Computed values

| crystal | symmetry | case | functional | remark | result | measured |
|---|---|---|---|---|---|---|
| trigonal Al1 Cu1 Mg3 Pd1 Y3 | P3 | - | r2SCAN meta-GGA | - | density of states within about 0.4 eV of the Fermi level 0.689 states/eV per atom | - |
| tetragonal Ir₂Ni intermetallic | I4/mmm | (110) face, d_slab = 9.5 Å | DFT (PBEsol) | - | density of states within about 0.2 eV of the Fermi level 1.280 states/eV per atom | - |
| monoclinic Pd₂NiAu₃Sn₆ intermetallic | C2/m | (110) face, d_slab = 8.1 Å | optB86b-vdW | doubtful: it includes the strain energy of another functional's geometry | surface energy 1.07 J/m2 | - |
| monoclinic Sr₃LaPt₈ intermetallic | Cm | neutral C in an interstitial position (Cᵢ), 36-atom supercell, referenced to the pure elements | r2SCAN meta-GGA | - | formation energy 1.83 eV | - |
| TiCu2Ni3 | Imm2 | - | r²SCAN+rVV10 | - | density of states within about 0.4 eV of the Fermi level 0.694 states/eV per atom; energy of mixing from TiCu5 and TiNi5 in the F-43m structure 6.267 meV/atom | - |
| orthorhombic C1 Si4 | Imm2 | - | sX-LDA | - | theoretical band gap 0.00 eV | Si0.8C0.2 (alloy, amorphous): band gap 2.0 eV (film, plasma-deposited from SiH4 and C2H4) |
| V3W3N4 | P4mm | neutral V vacancy (site 2 of 3), 40-atom cell | r2SCAN meta-GGA | - | density of states within about 0.4 eV of the Fermi level 0.465 states/eV per atom | - |
| HgZnS2 | R3m | (11-20) surface, 7.9 Å film | DFT-LDA | - | electron affinity 4.49 eV | - |
| monoclinic Cs₄Ti₃S₁₄ (cesium titanium sulfide) | C2/c | Nb on the Ti site (Nb_{Ti}) (8-fold site), substitution level 1/6 | PBEsol+SOC | - | net spin moment of the cell 1.006 μB; largest spin moment on one atom 0.397 μB; largest orbital moment on one atom, in size 0.003 μB | - |
| Zr2CoNiSb2 | I-42d | (110) surface, 8.5 Å film | HISS | doubtful: it includes the strain energy of another functional's geometry | surface energy 1.55 J/m2 | - |
| VCo₄Ga₃ intermetallic | - | (100)-cut slab, ~8 Å thick ({110} of the parent cubic lattice), outermost Co replaced by Ir | DFT-LDA | - | work function 4.83 eV | - |
| monoclinic TaSnS₄ (tantalum tin sulfide) | C2/m | 2D form, 3 ML | HSE06+D3(BJ) | - | theoretical band gap 0.00 eV | - |
| FeRh3Al2 | P4/mmm | - | MACE-MPA-0 (machine-learned potential) | - | elastic constant C44 112.7 GPa; Poisson's ratio (Hill average) 0.306; longitudinal speed of sound in a polycrystal 6.237 km/s; transverse speed of sound in a polycrystal 3.296 km/s; elastic Debye temperature 459.7 K | - |
| orthorhombic Ca₃VN₃ (calcium vanadium nitride) | Cmcm | (001) face, d_slab = 12.5 Å | HSE06 hybrid DFT | - | theoretical band gap 0.91 eV | - |
| tetragonal ZrAu₂ intermetallic | I4/mmm | - | BEEF-vdW | - | theoretical band gap 0.00 eV | - |
| monoclinic SrTcO₃ (strontium technetium oxide) | C2/m | (100) face, d_slab = 18.2 Å | DFT-LDA | - | ionization energy 3.47 eV | - |